{"formula": "amorphous Ga-Zn oxide (Ga:Zn = 1:1)", "case": "O atom (neighbours Ga at 1.89 Å (which has 4 O), Ga at 1.90 Å (4 O), Zn at 2.14 Å (4 O), Zn at 2.28 Å (5 O)), defect-free, quenched sample 4, 1 eV broadening, energy scale calibrated to ZnO's measured peak", "xc": "LAK with a full core hole on r²SCAN geometries", "remark": "not checked against measurements; a learned potential made the glass", "peak cross-section of the O K-edge absorption (1st of 2 peaks) [Mb]": 1.53, "peak cross-section of the O K-edge absorption (2nd of 2 peaks) [Mb]": 0.93}
{"formula": "amorphous indium zinc oxide with an atomic In:Zn ratio of 1:3", "case": "O atom (neighbours Zn at 1.91 Å (which has 3 O), Zn at 1.98 Å (4 O), Zn at 2.10 Å (4 O), In at 2.36 Å (5 O); 2.61 Å from the defect) at an O vacancy (charge 0; the missing O was bonded to 2 In and 2 Zn; nearest metals Zn at 1.8 Å, In at 2.2 Å, In at 2.2 Å, Zn at 2.4 Å and Zn at 3.1 Å), broadening of 1 eV, energy axis shifted so the ZnO peak matches experiment", "xc": "r²SCAN with a full core hole", "remark": "not checked against measurements; a learned potential made the glass; it may ionize in a larger cell", "peak cross-section of the O K-edge absorption (1st of 4 peaks) [Mb]": 0.89, "peak cross-section of the O K-edge absorption (2nd of 4 peaks) [Mb]": 0.92, "peak cross-section of the O K-edge absorption (3rd of 4 peaks) [Mb]": 0.46, "peak cross-section of the O K-edge absorption (4th of 4 peaks) [Mb]": 0.56}
{"formula": "amorphous InGaZnO4 of low density (5.24 g/cm³)", "case": "O atom (neighbours Ga at 1.92 Å (which has 4 O), In at 2.16 Å (4 O), In at 2.37 Å (6 O), Zn at 2.37 Å (4 O); 2.19 Å from the defect) at an O vacancy (charge +2; the missing O was bonded to 1 In and 2 Ga; nearest metals Ga at 1.9 Å, Ga at 2.0 Å, In at 2.6 Å, In at 3.0 Å and Zn at 3.5 Å), 1 eV broadening, energy scale calibrated to ZnO's measured peak", "xc": "r²SCAN with a full core hole", "remark": "not checked against measurements; a learned potential made the glass", "peak cross-section of the O K-edge absorption (1st of 2 peaks) [Mb]": 1.21, "peak cross-section of the O K-edge absorption (2nd of 2 peaks) [Mb]": 0.53}
{"formula": "amorphous In-Ga oxide (In:Ga = 1:2)", "case": "O atom (neighbours Ga at 1.81 Å (which has 4 O), Ga at 1.87 Å (4 O), In at 2.20 Å (6 O)), defect-free, quenched sample 6, 1 eV broadening, energy scale calibrated to ZnO's measured peak", "xc": "r²SCAN with half a core hole", "remark": "not checked against measurements; a learned potential made the glass", "peak cross-section of the O K-edge absorption (the only peak) [Mb]": 1.37}
{"formula": "amorphous InGaZnO_x (In/Ga/Zn molar ratio 2/1/3)", "case": "O atom (neighbours Ga at 1.81 Å (which has 4 O), Zn at 2.03 Å (4 O), In at 2.07 Å (5 O)), melt-quench model no. 7, without defects, 1 eV smearing, energy calibration from the experimental ZnO peak position", "xc": "r²SCAN with half a core hole", "remark": "not checked against measurements; a learned potential made the glass", "peak cross-section of the O K-edge absorption (1st of 2 peaks) [Mb]": 1.09, "peak cross-section of the O K-edge absorption (2nd of 2 peaks) [Mb]": 0.95}
{"formula": "amorphous gallium zinc oxide with an atomic Ga:Zn ratio of 5:1", "case": "O atom (neighbours Ga at 1.82 Å (which has 4 O), Ga at 1.84 Å (4 O), Ga at 1.98 Å (5 O)), melt-quench model no. 1, without defects, 1 eV smearing, energy calibration from the experimental ZnO peak position", "xc": "r²SCAN with a full core hole", "remark": "not checked against measurements; a learned potential made the glass", "peak cross-section of the O K-edge absorption (1st of 4 peaks) [Mb]": 1.02, "peak cross-section of the O K-edge absorption (2nd of 4 peaks) [Mb]": 0.94, "peak cross-section of the O K-edge absorption (3rd of 4 peaks) [Mb]": 0.97, "peak cross-section of the O K-edge absorption (4th of 4 peaks) [Mb]": 0.78}
{"formula": "amorphous indium gallium oxide with an atomic In:Ga ratio of 2:1", "case": "O atom (neighbours Ga at 1.89 Å (which has 4 O), Ga at 1.89 Å (4 O), In at 2.27 Å (5 O), In at 2.47 Å (6 O)), melt-quench model no. 1, without defects, 1 eV smearing, energy calibration from the experimental ZnO peak position", "xc": "r²SCAN with half a core hole", "remark": "not checked against measurements; a learned potential made the glass", "peak cross-section of the O K-edge absorption (1st of 3 peaks) [Mb]": 1.27, "peak cross-section of the O K-edge absorption (2nd of 3 peaks) [Mb]": 1.30, "peak cross-section of the O K-edge absorption (3rd of 3 peaks) [Mb]": 0.36}
{"formula": "amorphous InGaZnO_x (In/Ga/Zn molar ratio 1/1/2)", "case": "O atom (neighbours Zn at 1.88 Å (which has 4 O), Zn at 2.04 Å (4 O), In at 2.12 Å (6 O), Zn at 2.14 Å (5 O)), melt-quench model no. 6, without defects, 1 eV smearing, energy calibration from the experimental ZnO peak position", "xc": "LAK with a full core hole on r²SCAN geometries", "remark": "not checked against measurements; a learned potential made the glass", "peak cross-section of the O K-edge absorption (1st of 4 peaks) [Mb]": 0.99, "peak cross-section of the O K-edge absorption (2nd of 4 peaks) [Mb]": 0.89, "peak cross-section of the O K-edge absorption (3rd of 4 peaks) [Mb]": 0.79, "peak cross-section of the O K-edge absorption (4th of 4 peaks) [Mb]": 0.36}
{"formula": "amorphous In-Ga oxide (In:Ga = 3:1)", "case": "O atom (neighbours Ga at 1.82 Å (which has 5 O), Ga at 1.96 Å (6 O), In at 2.13 Å (6 O), In at 2.38 Å (6 O)), defect-free, quenched sample 8, 1 eV broadening, energy scale calibrated to ZnO's measured peak", "xc": "LAK with a full core hole on r²SCAN geometries", "remark": "not checked against measurements; a learned potential made the glass", "peak cross-section of the O K-edge absorption (1st of 3 peaks) [Mb]": 1.02, "peak cross-section of the O K-edge absorption (2nd of 3 peaks) [Mb]": 0.96, "peak cross-section of the O K-edge absorption (3rd of 3 peaks) [Mb]": 0.71}
{"formula": "amorphous In-Ga-Zn oxide (In:Ga:Zn = 1:4:1)", "case": "O atom (of a hydroxyl; neighbours Ga at 2.03 Å (which has 5 O), In at 2.22 Å (6 O), In at 2.23 Å (5 O); H at 0.963 Å; 0.96 Å from the defect) at interstitial H (charge +1; as a hydroxyl; nearest metals Zn at 2.4 Å, Ga at 2.5 Å, Ga at 2.5 Å, In at 2.7 Å and In at 2.8 Å), 1 eV broadening, energy scale calibrated to ZnO's measured peak", "xc": "r²SCAN with half a core hole", "remark": "not checked against measurements; a learned potential made the glass", "peak cross-section of the O K-edge absorption (1st of 3 peaks) [Mb]": 1.14, "peak cross-section of the O K-edge absorption (2nd of 3 peaks) [Mb]": 1.03, "peak cross-section of the O K-edge absorption (3rd of 3 peaks) [Mb]": 0.77}
{"formula": "amorphous indium zinc oxide with an atomic In:Zn ratio of 1:2", "case": "O atom (neighbours Zn at 2.03 Å (which has 4 O), Zn at 2.06 Å (4 O), Zn at 2.11 Å (5 O), In at 2.38 Å (6 O)), melt-quench model no. 1, without defects, 1 eV smearing, energy calibration from the experimental ZnO peak position", "xc": "r²SCAN with half a core hole", "remark": "not checked against measurements; a learned potential made the glass", "peak cross-section of the O K-edge absorption (1st of 3 peaks) [Mb]": 1.36, "peak cross-section of the O K-edge absorption (2nd of 3 peaks) [Mb]": 1.03, "peak cross-section of the O K-edge absorption (3rd of 3 peaks) [Mb]": 0.41}
{"formula": "amorphous indium zinc oxide with an atomic In:Zn ratio of 2:1", "case": "O atom (neighbours In at 2.14 Å (which has 5 O), In at 2.19 Å (5 O), In at 2.24 Å (6 O), In at 2.28 Å (6 O)), melt-quench model no. 1, without defects, 1 eV smearing, energy calibration from the experimental ZnO peak position", "xc": "r²SCAN with half a core hole", "remark": "not checked against measurements; a learned potential made the glass", "peak cross-section of the O K-edge absorption (1st of 3 peaks) [Mb]": 1.18, "peak cross-section of the O K-edge absorption (2nd of 3 peaks) [Mb]": 1.11, "peak cross-section of the O K-edge absorption (3rd of 3 peaks) [Mb]": 0.50}